{"compound": "TiVMoCo", "space_group": "No. 99", "system": "Au on the Co site (Au(Co)), sublattice concentration 1/8", "method": "DFT-HSE06", "electronic density of states near the Fermi level (within about 0.4 eV) [states/eV per atom]": 0.509}
{"compound": "Ba2CaMoO6", "space_group": "No. 12", "system": "(010) surface plane, thickness t = 11.7 Å", "method": "DFT-PBEsol", "⟨dNN⟩ [angstrom]": 2.099, "z_max − z_min of the slab's atomic positions [angstrom]": 11.16, "minimum nearest-neighbour distance [angstrom]": 1.782}